Calculated properties

Crystal	Symmetry	Case	Theory	Remark	Result
W2S3Se	-	sheet, +1% biaxial strain in its plane	DFT (PBE)	doubtful	IP 5.71 eV
GeSi2N4	Pm	+2% biaxial strain in the (001) plane, other dimensions held	HSE06@PBE	-	calculated min. direct gap 4.538 eV
ScTiGa2	Pmm2	-	PET-OMAD-S (machine-learned potential)	-	ΔEf -0.32 eV atom⁻¹
Bi2Te3	-	free-standing 2D crystal	PBE+D3	-	IP 5.44 eV
NbTi3Si8	Pmm2, #25	-	DFT (PBEsol)	-	mean atomic volume 14.1 Å3/atom
InS	-	sheet	TPSS	-	mh* (harmonic average over directions) 3.699 m0
TiCuPtAl	P4mm, #99	-	SevenNet-l3i5 (machine-learned potential)	-	minimum optical phonon frequency ω_min at the Γ point (imaginary modes negative) 81.10 cm^-1
In3GaAs4	P-43m	-	DFT (LDA)	-	mean atomic volume 26.2 Å3/atom
TaNbO5	C2/m, #12	-2.4% axial strain in the [010] direction	DFT (r2SCAN)	-	maximum distance from Ta to its first-shell neighbors 2.145 Å; mean strain normal to the load axis 0.475 %
ordered FeGa0.5Al0.5	P4/mmm, #123	-	DFT (PBE)	-	net magnetization 0.35 μB per atom
Al2NP	R3m, #160	-2.25% axial strain in the [0001] direction	PET-OMat-S+D3(BJ) (machine-learned potential)	-	total energy per atom referenced to zero strain 5.350 meV per atom; longitudinal stress in uniaxial tension (+) or compression (−) -5.107 GPa
ordered AlP0.5As0.5	P3m1, #156	biaxial ε∥ = +2%, (0001) plane	GW (G₀W₀@PBE)	-	calculated min. direct gap 2.248 eV
Sc2AlN3	C2/m, #12	-	DFT (PBE)	-	mean atomic volume 10.6 Å3/atom
Sn3SeTe2	P-3m1	at 4 GPa	PET-OMAD-S (machine-learned potential)	-	mean atomic volume 27.3 Å3/atom
ZrSe2	-	sheet	PBE0@PBE	-	calculated band-gap energy 1.85 eV
Pt3Cu	Pmmm, #47	at p = 2.5 GPa	MEAM (force field)	-	minimum optical phonon frequency ω_min at the Γ point (imaginary modes negative) 89.76 cm^-1